Computed values

crystal & system & method & remark & result \\
\hline
gas-phase dissociative ionization e⁻ + Hthd → (CH3)2CC(OH)CHC(O)C(CH3)3⁺ (rearranged) + CH3 + 2 e⁻ & parent molecule: 2,2,6,6-tetramethyl-3,5-heptanedione (enol) & ωB97M-V//ωB97X-D3(BJ) & - & thermodynamic threshold (T = 0 K) 8.80 eV \\
single gas-phase pair of neutral Mg and Ta atoms & collision: head-on, energy: CM frame, electronic state: lowest found & scalar-relativistic MP2 & not checked against measurements; lacks spin-orbit coupling, which matters here & internuclear separation at closest approach for E = 3 eV 1.989 Å; internuclear separation at closest approach for E = 10 eV 1.637 Å; internuclear separation at closest approach for E = 30 eV 1.314 Å; internuclear separation at closest approach for E = 100 eV 1.016 Å \\
gaseous VO(OMe)3⁺ & doublet, cation of: trimethoxooxovanadium & ωB97X-D3(BJ) & - & lowest single-ligand methoxide spin population (Hirshfeld analysis) 0.04; highest Hirshfeld spin population among the individual methoxo ligands 0.94 \\
dimer-reconstructed Si(100)-(2×1) surface with each dimer atom capped by one H & etch step H2O2(g) → H2O (near the surface, with no covalent bond to it) + O (on its neighbour Si and the site's own Si), with the surface's Si-Si (the named bond) parted (the first reaction of H2O2 near the Si-Si back bond of (*Si)2(*SiH)SiF), simulation cell with a 1.18 nm² cross-section parallel to the surface & r2SCAN+rVV10 & - & O···O separation in the transition state, a bond that is broken 1.66 Å; lower-bound estimate of the imaginary harmonic frequency at the transition state 382 1/cm \\